Computed values

orthorhombic AsCdP in I2$_1$2$_1$2$_1$, #24 | r2SCAN meta-GGA | C$_{44}$ 37.8 GPa | C$_{55}$ 40.4 GPa | C$_{66}$ 33.3 GPa
monoclinic RhRu$_5$ in Cm, #8 | r2SCAN meta-GGA | C$_{46}$ 9.0 GPa
Zr6Cu16Al7 in Fm-3m | r2SCAN meta-GGA | C$_{11}$ 244 GPa | C$_{12}$ 91.7 GPa | C$_{44}$ 91.1 GPa
orthorhombic CaS$_3$Sn in Pnma, #62 | r2SCAN meta-GGA | C$_{11}$ 59.1 GPa | C$_{12}$ 33.5 GPa | C$_{13}$ 50.1 GPa | C$_{22}$ 123 GPa | C$_{23}$ 34.6 GPa | C$_{33}$ 98.6 GPa
orthorhombic CrGdO$_3$ | r²SCAN+U | C$_{44}$ 94.5 GPa | C$_{55}$ 118 GPa | C$_{66}$ 118 GPa
monoclinic F$_6$Rb$_3$V in C2/m, #12 | r²SCAN+U | C$_{44}$ 0.4 GPa | C$_{55}$ 18.2 GPa | C$_{66}$ 2.2 GPa | C$_{15}$ 5.7 GPa | C$_{25}$ -6.4 GPa | C$_{35}$ -7.7 GPa
tetragonal As$_4$CoNi$_3$Y$_2$ in P-4m2, #115 | r2SCAN meta-GGA | C$_{11}$ 185 GPa | C$_{12}$ 92.0 GPa | C$_{13}$ 107 GPa | C$_{33}$ 203 GPa | C$_{44}$ 66.3 GPa | C$_{66}$ 53.8 GPa
orthorhombic AuHo$_2$ in Pnma, #62 | r2SCAN meta-GGA | C$_{11}$ 89.1 GPa | C$_{12}$ 46.3 GPa | C$_{13}$ 58.6 GPa | C$_{22}$ 115 GPa | C$_{23}$ 54.4 GPa | C$_{33}$ 119 GPa